HSE06 hybrid DFT gives Sc2Ni2Ge (space group Immm) (+2% biaxial strain in the (010) plane) (remark: without LO-TO splitting) a top optical phonon of 271 cm⁻¹.